{"formula": "ordered W0.5Mo1.5O3", "sg": "R3, no. 146", "case": "temperature: 300", "xc": "Boltzmann equation in r2SCAN+U", "mean phonon Γ/ω at 300 K (r2SCAN+U BTE) [%]": 1.02, "κC/(κP + κC) at T = 300 K (r2SCAN+U phonon BTE) [%]": 1.08}
{"formula": "AlTi(BO3)2", "sg": "R-3", "case": "temperature: 300", "xc": "Boltzmann equation in r2SCAN+U", "mean phonon Γ/ω at 300 K (r2SCAN+U BTE) [%]": 0.70, "κC/(κP + κC) at T = 300 K (r2SCAN+U phonon BTE) [%]": 1.17}
{"formula": "Mg2MnF6", "sg": "P42/mnm, no. 136", "case": "temperature: 300", "xc": "Boltzmann equation in r2SCAN+U", "mean phonon Γ/ω at 300 K (r2SCAN+U BTE) [%]": 1.80, "κC/(κP + κC) at T = 300 K (r2SCAN+U phonon BTE) [%]": 7.66}
{"formula": "CdMn7In16O32", "sg": "P-43m, no. 215", "case": "temperature: 300, grain: 50", "xc": "Boltzmann equation in r2SCAN+U", "mean phonon Γ/ω at 300 K (r2SCAN+U BTE) [%]": 1.41}
{"formula": "iron tetrafluoride (FeF4)", "sg": "Fdd2, no. 43", "case": "temperature: 300", "xc": "Boltzmann equation in r2SCAN+U", "mean phonon Γ/ω at 300 K (r2SCAN+U BTE) [%]": 3.34, "κC/(κP + κC) at T = 300 K (r2SCAN+U phonon BTE) [%]": 11.00}
{"formula": "Ta2VO6", "sg": "P42/mnm", "case": "temperature: 300, grain: 50", "xc": "Boltzmann equation in r2SCAN+U", "mean phonon Γ/ω at 300 K (r2SCAN+U BTE) [%]": 2.03, "κC/(κP + κC) at T = 300 K (r2SCAN+U phonon BTE) [%]": 5.44}
{"formula": "nickel orthotitanate (Ni2TiO4)", "sg": "Fd-3m, no. 227", "case": "temperature: 300", "xc": "Boltzmann equation in r2SCAN+U", "mean phonon Γ/ω at 300 K (r2SCAN+U BTE) [%]": 1.26, "κC/(κP + κC) at T = 300 K (r2SCAN+U phonon BTE) [%]": 2.32}
{"formula": "Ni3O4", "sg": "Cmmm, no. 65", "case": "temperature: 300", "xc": "Boltzmann equation in r2SCAN+U", "mean phonon Γ/ω at 300 K (r2SCAN+U BTE) [%]": 1.06, "κC/(κP + κC) at T = 300 K (r2SCAN+U phonon BTE) [%]": 1.06}
{"formula": "CdNiPtO4", "sg": "P4122", "case": "temperature: 300, grain: 50", "xc": "Boltzmann equation in r2SCAN+U", "mean phonon Γ/ω at 300 K (r2SCAN+U BTE) [%]": 0.94, "κC/(κP + κC) at T = 300 K (r2SCAN+U phonon BTE) [%]": 1.86}
{"formula": "CuPdO2", "sg": "Pmmm, no. 47", "case": "temperature: 300", "xc": "Boltzmann equation in r2SCAN+U", "mean phonon Γ/ω at 300 K (r2SCAN+U BTE) [%]": 0.70, "κC/(κP + κC) at T = 300 K (r2SCAN+U phonon BTE) [%]": 0.18}
{"formula": "NiAl2O4", "sg": "Imma", "case": "temperature: 300", "xc": "Boltzmann equation in r2SCAN+U+rVV10", "mean phonon Γ/ω at 300 K (r2SCAN+U BTE) [%]": 0.59, "κC/(κP + κC) at T = 300 K (r2SCAN+U phonon BTE) [%]": 1.20}
{"formula": "Fe2Cr3O12", "sg": "R-3, no. 148", "xc": "Boltzmann equation in r2SCAN+U", "mean phonon Γ/ω at 300 K (r2SCAN+U BTE) [%]": 13.1}